{"compound": "rhombohedral Zn2Ni3In", "space_group": "R-3m", "method": "DFT-PBEsol", "compression modulus [GPa]": 124}
{"compound": "monoclinic MgZn2C3N6", "space_group": "C2/m", "method": "DFT-PBEsol", "remark": "doubtful: it relaxed to a cell whose proportions differ from the given one's by over 8%", "compression modulus [GPa]": 116}